Computed values

AuFeMn4 (P4/mmm, no. 123) | r²SCAN | net magnetic moment 0.00 μB/atom
CsRbTeF6 (P3) | r2SCAN0 | net magnetic moment 0.00 μB/atom
Cs2ScAlS4 (C2) | r2SCAN+rVV10 | net magnetic moment 0.00 μB/atom
ditungsten boride (I4/mcm, no. 140) | r²SCAN | net magnetic moment 0.00 μB/atom
nickel tetrafluoride (Cmce, no. 64) | r2SCAN+U (remark: the magnetic order is undecided) | net magnetic moment 0.00 μB/atom
Fe3LaN4 (I-42m, no. 121) | r²SCAN | net magnetic moment 0.00 μB/atom
Os4Pt (P63/mmc, no. 194) | r²SCAN | net magnetic moment 0.00 μB/atom
EuMn2B6 (Immm) | r²SCAN | net magnetic moment 0.00 μB/atom